Computed values

| Formula | System | Method | Remark | log10 of the rate constant from the adsorbed state in s⁻¹ at 250 °C |
|---|---|---|---|---|
| amorphous HfO2 film surface with an areal OH density of 6.7/nm² | reaction O-H* + Hf(NEtMe)4 → O-Hf(NEtMe)3* + HNEtMe (Hf(NEtMe)4 = tetrakis(ethylmethylamido)hafnium) at a full inhibitor layer of ethanol (bound by EtOH + OH* → C2H5O* + H2O; 5.9 per nm²), less one molecule per cell,, 1.19 nm² cell, gas at 10 Pa | transition-state theory on HSE06-D3(BJ)//r2SCAN+rVV10 | not checked against measurements; crowded by its periodic images; one patch of a glass that a learned potential made; with estimated vibrations | -12.6 |
| amorphous Si3N4 with 4.3 NH2 and 4.3 NH per 100 Å² of surface | reaction Mo(CO)6 → MoC6O6(NH2)* (in which the surface's Si-N bond parts, with what it took from the surface in brackets) at a full inhibitor layer of octylphosphonic acid (bound by OctPO3H2 + NH2* → PC8H18O3* + NH3; 4.3 per nm²), less one molecule per cell,, 1.16 nm² cell, gas at 10 Pa | transition-state theory on ωB97M-V//r2SCAN+rVV10 | not checked against measurements; from a constrained structure, not a true saddle; its edge-sharing tetrahedra may be unusually reactive; one patch of a glass that a learned potential made; the reference layer relaxed to a lower form; the slab has a lower form; with estimated vibrations | -31.5 |